Computed values

[transition-state theory on ωB97M-V//r2SCAN+rVV10 with a CCSD(T) cluster correction] H-terminated Si(001)-(2×1) with one monolayer of Ge on top, bare only at the reaction site, reaction PHC(CH3)3* → PH2* + CH2C(CH3)2(g) (β-hydride elimination; the group's β H atom goes to the P atom that bore the alkyl) at the two atoms of one dimer (Ge-PHC(CH3)3 and Ge-H), 2.36 nm² cell (remark: not checked against measurements; a lower path may exist): log10 of the rate constant of crossing the barrier in s⁻¹ (400 °C) = -7.9, log10 of the rate constant of crossing the barrier in s⁻¹ (600 °C) = -2.8, log10 of the rate constant of crossing the barrier in s⁻¹ (800 °C) = 0.5, log10 of the rate constant of crossing the barrier in s⁻¹ (1000 °C) = 2.7
[rev-vdW-DF2//r2SCAN+rVV10] dicobalt hexacarbonyl tert-butylacetylene adsorbed on fluorinated monoclinic HfO2(-111), with 18.3 F per nm², coverage 0.76 per nm², intact (remark: not checked against measurements; the surface is metastable, as it has a lower form; a bond of the surface opens): adsorption energy (negative if bound) = -0.64 eV
[r2SCAN ΔSCF on r2SCAN+rVV10 geometries] Ru(0001)-(2×2) with 0.25 ML of O in hcp sites, Zr atom (bonded to 3 N and 5 C, and to O of the surface) of intact adsorbed ZrCp(NMe2)3, coverage 0.99 per nm² (remark: not checked against measurements; less sure for a transition metal in a compound): core-level Zr 3d5/2 binding-energy shift (relative to Zr bonded to 3 N and 5 C in gaseous ZrCp(NMe2)3, after adding the adsorbate-free surface's work function) = 0.38 eV, initial-state part of the Zr 3d5/2 shift (relative to Zr bonded to 3 N and 5 C in gaseous ZrCp(NMe2)3, after adding the adsorbate-free surface's work function) = 2.24 eV, final-state (screening) part of the Zr 3d5/2 shift (relative to Zr bonded to 3 N and 5 C in gaseous ZrCp(NMe2)3, after adding the adsorbate-free surface's work function) = -1.86 eV
[RPBE ΔSCF on r2SCAN+rVV10 geometries] clean Cu(111), Cl atom (in Cl4Mo; bonded to Mo, and to 2 Cu of the surface; one of 2 alike) of the adsorbed product of the step MoCl5 → MoCl4* + Cl*, coverage 1.14 per nm² (remark: its lab check passed, but had no case like this; the product may have lower forms): core-level Cl 2p3/2 binding energy (from the Fermi level, calibrated to one measured line) = 198.52 eV